Crystal  Symmetry  System  Functional  Remark  Result
tetragonal Mg$_3$TiRh$_4$ intermetallic  P4/mmm, tetragonal  -  HSE12s  -  density of states within about 0.4 eV of the Fermi level 0.311 states/eV per atom
Sn2SiGe3  I-4m2  neutral Ge-on-Sn antisite, 30-atom cell  GGA-PBEsol  -  density of states within about 0.4 eV of the Fermi level 0.070 states/eV per atom
VMnIr2  P4/mmm  Rh substituting for Ir, 1 in 16  GGA-PBEsol  doubtful  density of states within about 0.4 eV of the Fermi level 0.842 states/eV per atom; spin polarisation near the Fermi level -25.24 %; net spin moment of the cell 12.35 μB; largest spin moment on one atom 2.129 μB
orthorhombic titanium silicide Ti$_3$Si  Cmcm, orthorhombic  substitutional gallium on the silicon site (GaSi), sublattice concentration 1/8  HSE  -  density of states within about 0.4 eV of the Fermi level 0.590 states/eV per atom
tetragonal ordered Sr$_{0.5}$Ca$_{1.5}$Zn  P4mm, tetragonal  neutral vacant calcium site (VCa) (13-fold site), periodic cell with 24 atoms  HSE03  -  density of states within about 0.4 eV of the Fermi level 0.776 states/eV per atom
tetragonal Sr$_2$LaCoMnO$_7$  I4mm, tetragonal  neutral vacant oxygen site (VO) (next to 1 Co), periodic cell with 48 atoms  r²SCAN  -  density of states within about 0.4 eV of the Fermi level 0.141 states/eV per atom; spin polarisation near the Fermi level 6.03 %; largest spin moment on one atom 2.809 μB
PtPdAuBi  F-43m  neutral Au vacancy, 32-atom cell  TM  -  density of states within about 0.4 eV of the Fermi level 0.423 states/eV per atom
trigonal Rh$_2$Au$_3$Zn$_4$ intermetallic  P$\bar{3}$m1, trigonal  neutral antisite rhodium on the gold sublattice (RhAu) (next to 6 Rh and 8 Zn), periodic cell with 36 atoms  r2SCAN+SOC  -  density of states within about 0.4 eV of the Fermi level 0.264 states/eV per atom
CoPdNi4  C2/m  -  BEEF-vdW  -  density of states within about 0.4 eV of the Fermi level 1.333 states/eV per atom; spin polarisation near the Fermi level -71.07 %; largest spin moment on one atom 1.803 μB
monoclinic HfRh$_6$Al$_5$ intermetallic  C2/m, monoclinic  neutral antisite hafnium on the aluminum sublattice (HfAl) (site 2 of 3), periodic cell with 36 atoms  r²SCAN  -  density of states within about 0.4 eV of the Fermi level 0.413 states/eV per atom
IrGe4  P3121  -  BLYP  -  density of states within about 0.4 eV of the Fermi level 0.245 states/eV per atom
tetragonal Ru$_2$PtGa$_4$ intermetallic  I4/mmm, tetragonal  -  LDA  -  density of states within about 0.4 eV of the Fermi level 0.430 states/eV per atom